Calculated properties

Crystal	Space group	Case	Method	Remark	Isotropic hyperfine constant a(²⁹Si) [MHz]	Anisotropic part b of the silicon-29 hyperfine interaction (where A∥ = a + 2b) [MHz]
3C-SiC	F-43m, cubic	(O_C + V_Si) complex, 3C polytype, charge +1, spin 3/2, about C3v symmetry, nucleus: Si with 4 C at 1.85 to 1.89 Å, 1.85 Å from the atom with the most spin, mean of 3 alike	DD-PBE0 on HSE06 geometries	a state with opposed spins is lower; not HSE06's ground state; the isotropic part lacks core polarization	10.3	0.11
Si-I	-	(Ge_Si + Fe_i) complex, charge +1, spin 3/2, about Cs symmetry, nucleus: Si with 4 Si at 2.36 to 2.42 Å and 1 Fe at 2.71 Å, 2.71 Å from the atom with the most spin, mean of 2 alike	DD-PBE0 on HSE06 geometries	the isotropic part lacks core polarization	-5.85	-1.22
beta-Si3N4	P63/m, hexagonal	Zn_Si, charge 0, spin 1, about Cs symmetry, nucleus: Si with 4 N at 1.72 to 1.75 Å, 1.75 Å from the atom with the most spin, mean of 2 alike	DD-PBE0 on HSE06 geometries	the isotropic part lacks core polarization	14.5	0.11